lithium cobalt platinum sulfide (LiCoPtS4) (Imma, no. 74) | r²SCAN | nearest neighbours (Co–S): 2.27 Å | nearest neighbours (Pt–S): 2.38 Å | nearest neighbours (Li–S): 2.39 Å